DFT results

Compound & System & Functional & Remark & Log10 of the equilibrium fractional coverage by the intact molecule, ignoring reactions (250 °C) \\
\hline
Ru(0001)-(2×2)-O (0.25 ML, hcp sites) & HfCl4 adsorbed on a full inhibitor layer of butanethiol (bound by BuSH → C4H9S* + ½ H2; 5.7 per nm²), 1.76 nm² surface unit cell, gas-phase pressure of 10 Pa & transition-state theory on r²SCAN+rVV10 & not checked against measurements; with estimated vibrations & -10.0 \\
amorphous MoO3 with 4.1 OH per nm² (a model of molybdenum's native oxide) & Mo(C6H6)2 adsorbed, 1.46 nm² cell, gas at 10 Pa & transition-state theory on optB88-vdW//r²SCAN+rVV10 & not checked against measurements; a structure isn't fully relaxed; one patch of a glass that a learned potential made & 0.0 \\